First-principles data

We ran HSE06-D3(BJ)//r2SCAN+rVV10 with a CCSD(T) cluster correction on the reaction O-SiH2(NEt2)* + H2O → O-SiH(NEt2)(OH)* + H2 (co-reactant's ligand exchange; following O-H* + SiH2(NEt2)2 → O-SiH2(NEt2)* + HNEt2; the grafted Si is bonded to one O of the surface) on α-cristobalite SiO₂(101) surface with 4.9 single silanol groups/nm² (lateral cell size 1.63 nm²) (remark: not checked against measurements) and found that its reactant adsorption energy (negative if bound) is -0.72 eV, its ΔE from infinitely separated reactants to infinitely separated products is -1.05 eV and its energy of the adsorbed products relative to the separated reactants, prior to desorption is -0.61 eV.
When the etch step (*Si)(*SiH)2Si• + BCl3(g) → (*Si)(*SiH)2SiCl + BCl2(g) (the dangling bond taking Cl from BCl3) on H-terminated Si(110) (one H per surface Si atom) (1.25 nm² slab model) is calculated with rev-vdW-DF2//r2SCAN+rVV10 (remark: not checked against measurements), the reactant adsorption energy (negative if bound) is -0.31 eV, the relative energy of the separated products (separated reactants = 0) is 0.86 eV, the ΔE (separated reactants → adsorbed products) is 0.60 eV and the energy required to desorb the volatile reaction product is 0.26 eV.
When the etch step (*N)2(*NH)SiF + HF(g) → (*N)(*NH)SiF2 + *NH (HF breaking the Si-N back bond (to *N), with a neighbouring group of the surface as the proton's relay) on amorphous Si₃N₄ surface terminated with 4.3 NH₂ and 4.3 NH per nm² (reacting Si: initial d(Si-F) = 1.61 Å, d(Si-N) = 1.70, 1.78, 1.82 Å, 1.82 Å bond broken, 1.16 nm² supercell) is calculated with r2SCAN+rVV10 (remark: not checked against measurements; one patch of a glass that a learned potential made; one site of one small amorphous model; the surface is metastable, as it has a lower form), the reactant adsorption energy (negative if bound) is -0.73 eV and the reaction energy at the most favourable site found (product relative to separated reactants) is -2.25 eV.
When the etch step H(g) → H (on the site's neighbour Ge), with the surface's Ge-Ge parted (the first reaction of H• near the Ge-Ge back bond of (*Ge)2(*GeBr)GeBr) on (2×1)-reconstructed Ge(100) surface with each dimer atom capped by a single Br (1.28 nm² slab model) is calculated with RPBE//r2SCAN+rVV10 (remark: not checked against measurements), the reactant adsorption energy (negative if bound) is 0.08 eV and the ΔE_rxn from isolated reactants to product is -0.92 eV.